At the r2SCAN + defect scattering theory level, nitrogen substituting for silicon in NbSi2 (niobium disilicide) (space group P6222) (remark: not checked against measurements) shows an average residual resistivity per at.% over crystal directions, dilute limit of 36.0 μΩ cm per at.%, an a-axis residual resistivity per atomic percent in the dilute limit of 40.2 μΩ cm per at.% and a c-axis residual resistivity per atomic percent in the dilute limit of 27.5 μΩ cm per at.%.

According to PBEsol + defect scattering theory, an interstitial nitrogen atom in Al3Y (space group P63/mmc) (remark: not checked against measurements) has an average residual resistivity per at.% over crystal directions, dilute limit of 41.1 μΩ cm per at.%.

According to r2SCAN + defect scattering theory, interstitial Cl in LaSi2 (space group I41/amd) (remark: not checked against measurements) has an average residual resistivity per at.% over crystal directions, dilute limit of 21.9 μΩ cm per at.%, an a-axis residual resistivity per atomic percent in the dilute limit of 19.5 μΩ cm per at.% and a c-axis residual resistivity per atomic percent in the dilute limit of 26.6 μΩ cm per at.%.

At the LAK + defect scattering theory level, off-center O on Al's site in Ni2Al3 (space group P-3m1) (the 1a Al site) (remark: not checked against measurements) shows an average residual resistivity per at.% over crystal directions, dilute limit of 30.2 μΩ cm per at.%.